Simulation summary

alpha-gallium nitride, pair made of a beryllium-for-gallium substitution and a vacant gallium site, charge -1, spin 3/2, about C1 symmetry, nucleus: Ga with 4 N at 1.93 to 1.96 Å, 4.75 Å from the atom with the most spin by PBEsol on HSE06 geometries → C_Q(⁶⁹Ga) 11.2 MHz, net spin within the atom's Voronoi cell -0.001 electrons